Computed values

At the HISS level, the Hg(Hf) defect in monoclinic hafnium oxide (#14) (total magnetization (μB): 0 for q = 0, 1 for q = -1) (remark: a lower electronic state was found; the carrier changes its orbital on the way; one vibration describes it poorly; from an extrapolated curve; such barriers missed their lab check, and real ones can be far lower) shows a ΔEb for electron capture, q = 0 (classical, from potential energy curves along the configuration coordinate) of 0.00 eV.